compound & system & method & remark & result \\
\hline
first intermediate in the aqueous cleavage of the B-O bond of B(OH)2-OPO(OH)2 (a cluster model of borophosphosilicate glass) by H3PO4 & 3 further explicit waters, etchant at 1 mol/L, associative path; at this point: adduct & ωB97M-V/SMD//B3LYP-D4 & - & B-O Wiberg bond order (bond to the leaving group) 0.74; intrinsic atomic orbital charge on the central B 0.91 e; intrinsic atomic orbital charge on the leaving O -0.85 e \\
interface-adjacent O interstitial in the Al2O3/GaN(0001) heterostructure & 3.2 Å into the GaN from interface 1, the Ga face, (0001), of GaN against Al2O3, bonded to 4 Ga at charge +2, bonded to 2 Ga + 1 N at charge 0 & TASK & one site in one model; includes a wider rearrangement of the stack; the defect moves or rebonds away from this site; the same calculation in HSE06 missed its lab check & transition level above valence band of GaN (+2/0) 0.77 eV \\